Relaxed structures from a DFT study of interstitial Na at the Si core of the Frank partial of vacancy type in SiC (P63mc)

They can include metastable forms and reference structures, such as a clean host or a free molecule. Learned potentials proposed many of the starting structures, and made any amorphous part.

The defect in the dipole's cell (C360NaSi360, charge -3), relaxed in r2SCAN:
721
Lattice="15.9459 -19.0004 0.0069 16.0182 19.0004 0.1043 0 0 12.3107" pbc="T T T"
Si 21.265 -10.886 0.048
C 15.934 -9.072 0.035
Si 14.175 -8.368 0.028
Si 19.468 -8.441 0.048
C 14.188 -6.489 0.047
C 21.251 -8.997 0.052
Si 24.797 -8.032 0.066
C 19.466 -6.557 0.063
Si 15.972 -5.933 0.06
Si 21.219 -5.88 0.069
C 16.014 -4.063 0.087
C 21.215 -4.025 0.082
C 10.704 -3.71 0.061
Si 17.776 -3.442 0.087
Si 22.944 -3.352 0.101
Si 12.54 -3.337 0.09
C 17.846 -1.571 0.108
C 23.032 -1.502 0.139
Si 16.114 -0.936 0.126
Si 21.27 -0.934 0.121
C 28.178 -0.295 0.147
C 16.103 0.929 0.143
C 21.222 0.893 0.115
Si 19.51 1.537 0.118
C 8.99 2.866 0.118
C 24.707 3.134 0.117
C 14.289 3.411 0.142
C 19.491 3.411 0.11
Si 10.73 3.747 0.145
Si 21.265 3.954 0.105
Si 16.031 4.055 0.125
C 10.691 5.607 0.111
Si 7.119 5.745 0.068
C 21.283 5.827 0.091
C 16.011 5.93 0.107
Si 12.458 6.378 0.11
Si 17.776 6.564 0.099
C 7.13 7.655 0.067
C 12.469 8.258 0.094
C 17.77 8.458 0.087
Si 10.66 8.689 0.087
Si 15.995 9.078 0.089
C 10.662 10.572 0.071
C 12.683 -1.512 0.163
Si 10.975 -0.869 0.217
Si 14.376 1.55 0.176
C 11.037 0.919 0.275
Si 24.265 1.374 0.336
Si 9.216 1.021 0.388
Si 6.349 0.232 1.228
C 7.999 -3.324 1.41
Si 4.46 -2.304 1.436
C 4.505 -0.361 1.371
C 16.813 -16.75 1.501
C 18.631 -14.197 1.533
C 13.246 -14.026 1.531
Si 15.043 -13.487 1.531
C 9.737 -11.097 1.536
Si 13.29 -10.824 1.549
C 7.946 -8.393 1.513
Si 11.512 -8.15 1.547
C 6.165 -5.681 1.486
Si 7.968 -5.228 1.47
C 2.637 -2.906 1.465
Si 0.814 0.327 1.465
C 6.359 2.288 1.488
Si 2.678 2.877 1.488
Si 20.411 -13.519 1.556
C 15.048 -11.565 1.553
C 20.405 -11.586 1.58
Si 18.61 -10.999 1.569
C 18.596 -9.098 1.583
C 13.266 -8.929 1.561
C 23.925 -8.745 1.604
Si 16.826 -8.459 1.579
Si 22.116 -8.309 1.597
C 16.833 -6.571 1.597
C 22.111 -6.445 1.605
C 11.515 -6.267 1.559
Si 18.598 -5.943 1.604
Si 13.332 -5.834 1.588
Si 23.862 -5.719 1.612
C 18.622 -4.074 1.623
C 13.387 -3.984 1.625
C 23.831 -3.908 1.619
Si 15.169 -3.419 1.63
Si 20.369 -3.416 1.627
Si 9.813 -3.013 1.603
Si 25.465 -2.954 1.611
C 29.128 -2.941 1.617
Si 24.161 -1.082 1.643
C 30.941 -0.296 1.592
C 25.305 0.444 1.602
Si 22.205 1.485 1.641
C 27.395 2.528 1.627
Si 29.221 3.038 1.624
Si 8.036 3.307 1.633
C 22.101 3.354 1.65
C 8.035 5.22 1.619
C 23.939 5.661 1.64
C 18.644 5.924 1.638
Si 25.767 6 1.636
Si 9.778 6.099 1.642
Si 15.127 6.537 1.644
Si 20.425 6.488 1.633
C 9.8 7.985 1.628
Si 7.983 8.376 1.608
C 15.123 8.424 1.63
C 20.422 8.378 1.623
Si 23.997 8.713 1.627
Si 13.33 8.948 1.63
Si 18.661 9.069 1.623
C 13.317 10.85 1.616
C 18.645 10.969 1.612
Si 11.508 11.317 1.607
Si 22.203 11.409 1.611
Si 16.862 11.633 1.613
C 11.489 13.24 1.594
C 16.847 13.551 1.602
Si 13.227 14.097 1.606
Si 18.643 14.175 1.591
Si 14.995 16.771 1.591
C 15.261 -1.555 1.666
C 20.435 -1.563 1.654
Si 13.538 -0.915 1.699
Si 18.696 -0.939 1.654
Si 27.242 0.554 1.658
C 13.555 0.927 1.727
C 18.665 0.923 1.659
Si 16.942 1.56 1.676
C 11.677 3.323 1.694
C 16.891 3.437 1.663
Si 23.886 3.816 1.659
Si 13.407 3.991 1.678
Si 18.646 4.045 1.652
C 13.372 5.844 1.651
C 9.95 -1.181 1.785
Si 11.819 1.508 1.788
C 8.765 -0.073 2.035
C 7.291 -0.566 2.602
Si 7.182 -2.513 2.904
Si 3.582 0.299 2.942
Si 15.893 -16.103 3.042
C 8.831 -5.955 3.026
Si 5.316 -4.949 3.019
C 5.352 -3.008 2.982
C 1.742 -0.324 2.99
C 3.602 2.236 3.019
Si 5.414 2.902 3.037
C 14.063 -16.689 3.052
C 15.925 -14.17 3.067
Si 17.722 -13.561 3.076
Si 12.394 -13.296 3.071
C 17.721 -11.637 3.101
C 12.391 -11.378 3.086
Si 15.945 -10.972 3.097
Si 21.265 -10.888 3.126
Si 10.641 -10.573 3.078
C 15.934 -9.073 3.112
C 21.251 -9 3.131
C 10.601 -8.678 3.081
Si 14.175 -8.367 3.105
Si 19.47 -8.439 3.126
Si 24.8 -8.04 3.148
Si 8.847 -7.854 3.051
C 19.473 -6.552 3.14
C 14.188 -6.489 3.125
C 24.8 -6.174 3.147
Si 15.972 -5.932 3.138
Si 21.228 -5.871 3.146
Si 10.656 -5.575 3.097
Si 26.517 -5.245 3.148
C 10.704 -3.71 3.139
C 26.481 -3.316 3.143
Si 28.167 -2.316 3.148
Si 29.999 0.356 3.134
C 5.39 4.873 3.087
Si 7.119 5.744 3.146
C 7.13 7.654 3.144
C 10.666 10.569 3.148
Si 19.542 11.583 3.149
C 14.151 13.494 3.145
C 19.533 13.502 3.133
Si 15.936 14.194 3.139
C 15.915 16.117 3.13
Si 17.742 16.754 3.11
C 16.014 -4.062 3.165
C 21.236 -4.011 3.157
Si 17.776 -3.44 3.165
Si 12.539 -3.337 3.167
Si 22.976 -3.322 3.158
C 17.843 -1.57 3.189
C 12.681 -1.512 3.24
C 23.124 -1.439 3.17
Si 16.113 -0.935 3.205
Si 21.327 -0.905 3.176
C 28.104 -0.267 3.163
C 16.106 0.929 3.221
C 21.246 0.911 3.181
Si 24.44 1.253 3.21
Si 19.533 1.537 3.194
C 8.991 2.866 3.195
C 24.731 3.098 3.169
Si 26.558 3.322 3.173
C 14.289 3.411 3.219
C 19.489 3.414 3.19
Si 10.731 3.746 3.222
Si 21.26 3.962 3.189
Si 16.031 4.055 3.202
C 26.618 5.255 3.172
C 10.691 5.607 3.188
C 21.281 5.837 3.175
C 16.011 5.93 3.184
Si 23.081 6.323 3.176
Si 12.459 6.378 3.188
Si 17.776 6.564 3.177
C 23.078 8.202 3.167
C 12.47 8.256 3.172
C 17.77 8.459 3.164
Si 10.663 8.687 3.164
Si 21.324 8.946 3.162
Si 15.995 9.078 3.166
C 21.305 10.839 3.151
C 15.976 10.979 3.154
Si 14.178 11.558 3.154
Si 10.974 -0.869 3.294
Si 14.377 1.551 3.253
C 11.037 0.919 3.353
Si 9.216 1.021 3.466
Si 6.35 0.231 4.306
C 4.504 -0.361 4.446
Si 7.968 -5.228 4.548
C 7.999 -3.324 4.488
C 2.637 -2.906 4.542
Si 4.46 -2.304 4.512
Si 0.803 0.323 4.54
C 16.799 -16.754 4.576
C 18.627 -14.2 4.611
C 13.246 -14.034 4.606
Si 15.04 -13.491 4.611
Si 20.409 -13.521 4.633
C 15.047 -11.568 4.631
C 9.735 -11.099 4.613
Si 18.608 -11.001 4.646
Si 13.29 -10.823 4.627
C 13.266 -8.928 4.639
C 7.946 -8.39 4.591
Si 11.512 -8.15 4.625
C 11.514 -6.267 4.637
C 6.166 -5.681 4.564
C 6.36 2.287 4.565
Si 2.673 2.875 4.566
C 20.404 -11.589 4.657
C 18.596 -9.099 4.659
C 23.925 -8.751 4.683
Si 16.826 -8.459 4.656
Si 22.117 -8.309 4.674
C 16.836 -6.57 4.674
C 22.113 -6.444 4.682
Si 18.601 -5.94 4.68
Si 13.331 -5.834 4.665
Si 23.863 -5.714 4.685
C 18.63 -4.069 4.698
C 13.386 -3.984 4.702
C 23.835 -3.901 4.688
Si 15.167 -3.419 4.707
Si 20.382 -3.406 4.696
Si 9.813 -3.013 4.681
Si 25.474 -2.95 4.688
C 29.113 -2.932 4.686
C 15.255 -1.555 4.741
C 20.465 -1.552 4.71
Si 24.205 -1.064 4.699
Si 18.714 -0.937 4.721
C 30.915 -0.307 4.675
C 25.328 0.446 4.697
Si 27.213 0.526 4.704
C 18.673 0.924 4.735
Si 22.239 1.456 4.726
C 27.389 2.522 4.703
Si 29.203 3.021 4.698
Si 8.037 3.307 4.71
C 22.109 3.336 4.718
C 16.89 3.437 4.741
Si 23.897 3.777 4.71
Si 18.644 4.045 4.728
C 8.034 5.22 4.696
C 23.942 5.64 4.708
C 13.372 5.843 4.729
C 18.642 5.925 4.717
Si 25.764 5.994 4.712
Si 9.778 6.099 4.72
Si 15.128 6.536 4.722
Si 20.422 6.494 4.711
C 9.801 7.984 4.706
Si 7.983 8.373 4.686
C 15.125 8.423 4.708
C 20.419 8.382 4.702
Si 23.998 8.717 4.705
Si 13.332 8.946 4.708
Si 18.66 9.071 4.702
C 13.32 10.845 4.694
C 18.644 10.97 4.69
Si 11.511 11.31 4.687
Si 22.203 11.409 4.689
Si 16.862 11.634 4.69
C 11.495 13.225 4.68
C 16.846 13.552 4.679
Si 13.221 14.1 4.682
Si 18.643 14.174 4.669
Si 14.982 16.761 4.67
Si 13.535 -0.915 4.775
C 13.555 0.927 4.804
Si 16.947 1.559 4.753
C 11.676 3.323 4.771
Si 13.407 3.991 4.756
C 9.95 -1.181 4.862
Si 11.818 1.508 4.866
C 8.765 -0.073 5.113
C 7.291 -0.567 5.68
Si 7.182 -2.513 5.981
Si 3.582 0.3 6.016
C 14.06 -16.692 6.124
Si 15.89 -16.105 6.124
C 15.924 -14.172 6.146
Si 12.393 -13.298 6.149
Si 8.847 -7.854 6.13
C 8.831 -5.955 6.105
Si 5.316 -4.949 6.097
C 5.352 -3.008 6.059
C 1.741 -0.326 6.061
C 3.602 2.236 6.093
Si 5.413 2.9 6.112
Si 17.721 -13.562 6.154
C 17.72 -11.638 6.179
C 12.39 -11.379 6.162
Si 15.944 -10.973 6.174
Si 21.265 -10.888 6.203
Si 10.641 -10.574 6.154
C 15.934 -9.074 6.189
C 21.251 -9 6.207
C 10.601 -8.679 6.159
Si 14.175 -8.368 6.183
Si 19.47 -8.439 6.202
Si 24.801 -8.042 6.223
C 19.472 -6.552 6.217
C 14.188 -6.489 6.202
C 24.801 -6.177 6.221
Si 15.972 -5.932 6.214
Si 21.228 -5.871 6.22
Si 10.656 -5.575 6.175
Si 26.517 -5.249 6.226
C 16.013 -4.063 6.239
C 21.236 -4.011 6.23
C 10.704 -3.71 6.217
Si 17.774 -3.44 6.236
Si 12.539 -3.337 6.245
Si 22.976 -3.321 6.222
C 26.481 -3.323 6.226
Si 28.164 -2.316 6.229
C 23.13 -1.437 6.227
Si 21.332 -0.906 6.244
C 28.091 -0.274 6.234
Si 29.987 0.351 6.229
Si 24.443 1.249 6.193
C 24.729 3.094 6.244
Si 26.558 3.313 6.245
Si 21.261 3.961 6.249
C 5.39 4.872 6.165
C 26.617 5.25 6.25
Si 7.119 5.744 6.223
C 21.281 5.836 6.247
Si 23.081 6.32 6.241
C 7.13 7.654 6.223
C 23.078 8.2 6.241
C 12.471 8.255 6.25
C 17.77 8.459 6.243
Si 10.663 8.685 6.243
Si 21.325 8.946 6.239
Si 15.995 9.078 6.244
C 10.666 10.566 6.228
C 21.305 10.839 6.229
C 15.976 10.979 6.232
Si 14.177 11.558 6.23
Si 19.542 11.583 6.226
C 14.151 13.494 6.221
C 19.533 13.501 6.21
Si 15.935 14.193 6.216
C 15.913 16.116 6.205
Si 17.739 16.753 6.185
C 17.839 -1.57 6.251
C 12.681 -1.512 6.318
Si 16.11 -0.935 6.275
C 16.105 0.929 6.295
C 21.248 0.91 6.27
Si 19.534 1.537 6.27
Si 14.377 1.551 6.33
C 8.99 2.866 6.273
C 14.289 3.411 6.297
C 19.49 3.413 6.264
Si 10.73 3.746 6.3
Si 16.031 4.055 6.279
C 10.691 5.607 6.266
C 16.011 5.929 6.263
Si 12.459 6.377 6.265
Si 17.776 6.564 6.254
Si 10.974 -0.869 6.372
C 11.036 0.919 6.43
Si 9.215 1.021 6.544
Si 6.349 0.232 7.381
C 4.505 -0.361 7.522
C 16.811 -16.752 7.649
C 6.165 -5.682 7.642
Si 7.968 -5.228 7.626
C 7.999 -3.324 7.566
C 2.637 -2.907 7.618
Si 4.459 -2.305 7.59
Si 0.809 0.324 7.615
C 6.359 2.287 7.642
Si 2.677 2.875 7.641
C 18.63 -14.198 7.689
C 13.243 -14.031 7.682
Si 15.04 -13.491 7.69
Si 20.411 -13.519 7.711
C 15.047 -11.567 7.709
C 20.405 -11.587 7.735
C 9.736 -11.099 7.691
Si 18.609 -10.999 7.723
Si 13.289 -10.825 7.705
C 18.595 -9.099 7.735
C 13.265 -8.929 7.716
Si 16.825 -8.46 7.732
C 7.946 -8.393 7.669
Si 22.116 -8.311 7.75
Si 11.512 -8.151 7.703
C 11.514 -6.267 7.715
Si 13.332 -5.834 7.743
Si 18.643 14.174 7.745
Si 14.985 16.767 7.748
C 23.925 -8.748 7.762
C 16.832 -6.571 7.75
C 22.11 -6.448 7.758
Si 18.596 -5.944 7.756
Si 23.861 -5.723 7.755
C 18.619 -4.075 7.771
C 13.387 -3.984 7.78
C 23.829 -3.916 7.754
Si 15.169 -3.419 7.783
Si 20.364 -3.416 7.762
Si 9.813 -3.013 7.759
Si 25.468 -2.963 7.761
C 29.119 -2.94 7.76
C 15.26 -1.555 7.818
C 20.425 -1.564 7.758
Si 24.185 -1.092 7.761
Si 18.69 -0.939 7.785
C 30.934 -0.301 7.754
C 25.296 0.429 7.788
Si 27.201 0.508 7.78
C 18.663 0.923 7.808
Si 22.209 1.484 7.811
Si 16.941 1.56 7.828
C 27.389 2.51 7.785
Si 29.212 3.028 7.77
Si 8.036 3.307 7.788
C 11.676 3.323 7.849
C 16.89 3.438 7.818
C 22.101 3.352 7.787
Si 23.888 3.804 7.763
Si 13.407 3.991 7.833
Si 18.646 4.045 7.803
C 8.035 5.22 7.774
C 23.94 5.654 7.776
C 13.372 5.843 7.807
C 18.643 5.924 7.794
Si 25.766 5.997 7.787
Si 9.778 6.099 7.798
Si 15.128 6.537 7.8
Si 20.425 6.488 7.788
C 9.8 7.984 7.784
Si 7.984 8.374 7.764
C 15.124 8.423 7.786
C 20.421 8.377 7.78
Si 23.997 8.713 7.781
Si 13.331 8.947 7.785
Si 18.661 9.069 7.78
C 13.319 10.846 7.772
C 18.645 10.969 7.768
Si 11.51 11.311 7.767
Si 22.203 11.408 7.766
Si 16.862 11.633 7.768
C 11.493 13.228 7.762
C 16.847 13.55 7.755
Si 13.223 14.099 7.759
C 9.95 -1.181 7.941
Si 13.537 -0.915 7.853
C 13.555 0.927 7.881
Si 11.819 1.508 7.943
C 8.764 -0.073 8.191
C 7.29 -0.566 8.757
C 5.351 -3.008 9.137
Si 7.181 -2.513 9.059
C 1.75 -0.323 9.136
Si 3.585 0.301 9.092
Si 24.317 1.334 9.097
C 14.095 -16.656 9.177
Si 15.907 -16.088 9.189
C 15.934 -14.159 9.224
Si 17.727 -13.555 9.232
Si 12.395 -13.303 9.23
C 12.389 -11.381 9.24
Si 10.641 -10.576 9.232
C 10.601 -8.68 9.237
Si 8.847 -7.856 9.207
C 8.831 -5.955 9.182
Si 5.316 -4.949 9.174
C 23.008 -1.508 9.219
C 28.123 -0.333 9.247
C 3.603 2.238 9.172
Si 5.414 2.903 9.191
C 5.391 4.874 9.242
C 17.724 -11.633 9.256
Si 15.947 -10.97 9.252
Si 21.265 -10.887 9.281
C 15.934 -9.073 9.266
C 21.25 -8.998 9.286
Si 14.175 -8.368 9.261
Si 19.467 -8.442 9.28
Si 24.797 -8.036 9.304
C 19.465 -6.558 9.294
C 14.187 -6.489 9.28
C 24.793 -6.166 9.304
Si 15.971 -5.933 9.292
Si 21.216 -5.882 9.295
Si 10.656 -5.575 9.253
Si 26.512 -5.246 9.307
C 16.014 -4.063 9.318
C 21.208 -4.029 9.302
C 10.704 -3.71 9.294
Si 17.775 -3.442 9.316
Si 22.934 -3.359 9.266
Si 12.54 -3.337 9.323
C 26.465 -3.314 9.305
Si 28.172 -2.323 9.291
C 17.845 -1.571 9.334
Si 21.256 -0.933 9.288
Si 30.016 0.383 9.339
C 21.22 0.894 9.33
Si 19.508 1.538 9.344
C 24.71 3.116 9.299
Si 26.549 3.314 9.312
C 19.491 3.412 9.344
Si 21.265 3.954 9.33
C 26.614 5.246 9.326
C 10.691 5.607 9.344
Si 7.119 5.744 9.301
C 21.283 5.827 9.331
C 16.011 5.929 9.34
Si 23.083 6.313 9.322
Si 12.458 6.378 9.343
Si 17.776 6.564 9.332
C 7.13 7.655 9.3
C 23.079 8.194 9.32
C 12.469 8.257 9.328
C 17.77 8.458 9.321
Si 10.661 8.688 9.321
Si 21.326 8.944 9.317
Si 15.995 9.078 9.322
C 10.663 10.57 9.306
C 21.306 10.837 9.307
C 15.977 10.979 9.309
Si 14.178 11.559 9.308
Si 19.542 11.582 9.304
C 14.152 13.495 9.299
C 19.533 13.502 9.288
Si 15.937 14.192 9.292
C 15.919 16.111 9.279
Si 17.743 16.755 9.262
C 12.683 -1.512 9.396
Si 10.975 -0.869 9.45
Si 16.113 -0.936 9.356
C 16.103 0.929 9.373
Si 14.375 1.55 9.407
C 8.991 2.866 9.351
C 14.289 3.411 9.375
Si 10.73 3.746 9.378
Si 16.03 4.055 9.357
C 11.037 0.919 9.508
Si 9.216 1.021 9.621
Si 6.349 0.232 10.461
C 7.999 -3.324 10.643
C 4.504 -0.359 10.601
C 16.807 -16.748 10.73
C 7.946 -8.394 10.746
C 6.165 -5.682 10.72
Si 7.968 -5.228 10.703
C 2.638 -2.905 10.697
Si 4.46 -2.303 10.667
Si 0.829 0.32 10.693
C 6.359 2.288 10.72
Si 2.677 2.879 10.721
C 18.633 -14.195 10.766
C 13.255 -14.026 10.762
Si 15.047 -13.483 10.766
Si 20.412 -13.519 10.789
C 15.051 -11.561 10.787
C 20.406 -11.586 10.813
C 9.733 -11.105 10.768
Si 18.61 -10.998 10.801
Si 13.29 -10.825 10.782
C 18.595 -9.099 10.815
C 13.265 -8.929 10.794
C 23.924 -8.746 10.839
Si 16.825 -8.46 10.811
Si 22.117 -8.305 10.829
Si 11.513 -8.15 10.78
C 16.832 -6.571 10.829
C 22.109 -6.436 10.836
C 11.515 -6.267 10.792
Si 18.596 -5.945 10.836
Si 13.332 -5.834 10.821
Si 23.857 -5.697 10.837
C 23.802 -3.866 10.836
Si 9.813 -3.013 10.837
Si 25.421 -2.918 10.803
C 29.126 -2.93 10.837
Si 23.79 -1.088 10.808
C 30.987 -0.328 10.826
Si 28.044 0.728 10.823
Si 7.983 8.375 10.841
C 13.319 10.847 10.849
C 18.645 10.969 10.845
Si 11.51 11.314 10.844
Si 22.203 11.408 10.844
Si 16.863 11.634 10.846
C 11.495 13.231 10.836
C 16.847 13.552 10.834
Si 13.225 14.099 10.836
Si 18.643 14.175 10.824
Si 15.008 16.762 10.822
C 18.621 -4.074 10.853
C 13.388 -3.984 10.858
Si 15.17 -3.419 10.862
Si 20.369 -3.421 10.85
C 15.261 -1.555 10.897
C 20.444 -1.564 10.862
Si 13.538 -0.915 10.931
Si 18.696 -0.941 10.876
C 23.925 0.736 10.866
C 18.658 0.922 10.889
Si 22.099 1.424 10.875
Si 16.937 1.559 10.907
C 27.37 2.564 10.859
Si 29.238 3.009 10.852
Si 8.036 3.307 10.865
C 11.676 3.323 10.927
C 22.111 3.293 10.872
C 16.89 3.437 10.896
Si 23.894 3.771 10.861
Si 13.407 3.991 10.911
Si 18.644 4.045 10.883
C 8.034 5.221 10.852
C 23.936 5.629 10.862
C 13.372 5.844 10.885
C 18.643 5.924 10.872
Si 25.762 5.988 10.866
Si 9.778 6.099 10.876
Si 15.128 6.537 10.877
Si 20.424 6.49 10.866
C 9.799 7.985 10.861
C 15.124 8.424 10.863
C 20.421 8.378 10.857
Si 23.997 8.712 10.859
Si 13.33 8.947 10.863
Si 18.661 9.07 10.857
C 9.95 -1.181 11.018
C 13.555 0.927 10.959
Si 11.819 1.508 11.021
C 8.765 -0.073 11.269
C 7.291 -0.566 11.835
Na 26.017 -0.537 11.8
Si 7.182 -2.513 12.137
C 5.351 -3.007 12.215
C 1.751 -0.322 12.224
Si 3.586 0.303 12.175
C 14.099 -16.65 12.308
Si 15.91 -16.084 12.285
C 15.936 -14.157 12.299
Si 17.727 -13.554 12.308
Si 12.396 -13.301 12.3
C 17.725 -11.632 12.335
C 12.389 -11.38 12.318
Si 15.947 -10.97 12.329
Si 10.641 -10.575 12.309
C 10.601 -8.68 12.313
Si 8.847 -7.856 12.284
C 8.831 -5.955 12.26
Si 10.656 -5.575 12.33
Si 5.316 -4.949 12.252
Si 30.032 0.394 12.331
C 3.604 2.238 12.25
Si 5.414 2.901 12.268
C 5.391 4.874 12.32
Si 17.743 16.755 12.342
C 24.793 -6.159 12.373
Si 26.509 -5.231 12.37
C 26.458 -3.273 12.354
Si 28.212 -2.333 12.394
Si 26.548 3.318 12.407
C 26.615 5.248 12.405
Si 23.083 6.314 12.402
C 23.079 8.194 12.397
Si 21.326 8.944 12.394
C 21.306 10.837 12.384
C 15.977 10.98 12.387
Si 14.178 11.56 12.386
Si 19.542 11.583 12.382
C 14.153 13.496 12.377
C 19.533 13.502 12.365
Si 15.938 14.193 12.373
C 15.92 16.112 12.364
